crystal  case  method  remark  q(E_F = E_VBM), GaN [e]  equilibrium charge state with E_F at the conduction band edge of GaN [e]
interstitial H near the interface of Si₃N₄ with GaN of either polarity  Si₃N₄ side of interface 2 between N-polar GaN(0001̄) and amorphous Si₃N₄, depth 0.9 Å, coordinated by 1 N in the +1 charge state and 1 Si in the -1 state  TASK  one site in one model; shallow levels aren't counted  1  -1
N dangling bond (backed by three Ga) with added F near the interface of Al2O3 on GaN(0001)  interface 2 (Al₂O₃ on N-polar GaN(0001̄)), 1.3 Å into the GaN  HISS  one site in one model; shallow levels aren't counted; a lower structure may be missing; the passivant doesn't stay bonded at the defect; the defect moves or rebonds away from this site  0.00  -2
interstitial H near the pseudomorphic Al₀.₂₅Ga₀.₇₅N/GaN(0001) interface  2.5 Å into the Al0.25Ga0.75N from interface 1, the Ga face, (0001), of GaN against Al0.25Ga0.75N, bonded to 1 Ga + 1 N at charge +1, bonded to 1 Al + 2 Ga at charge -1  HSE  one site in one model; shallow levels aren't counted; its depth differs with its charge  1  -1
O vacancy near the interface of a SiO₂ layer on the polar faces of GaN  5.9 Å into amorphous SiO₂ from interface 2 (N face, (0001̄), of GaN), site bonded to 2 Si  HISS  one site in one model; shallow levels aren't counted; includes a wider rearrangement of the stack  2  0.00
gallium vacancy near the heterointerface of pseudomorphic Al₀.₅Ga₀.₅N grown on GaN(0001)  6.0 Å inside Al₀.₅Ga₀.₅N, measured from interface 2 with the N-polar (0001̄) face of GaN, bonded to 4 N  r²SCAN  one site in one model; shallow levels aren't counted; a nearby site is lower; a lower state of another sort isn't counted  0.00  -3
Ga dangling bond (backed by three N) with Ge in place of the Ga near the interface of Al2SiO5 on GaN(0001)  interface 1 (Al₂SiO₅ on Ga-polar GaN(0001)), 0.8 Å into the GaN  r²SCAN  one site in one model; shallow levels aren't counted  2  0.00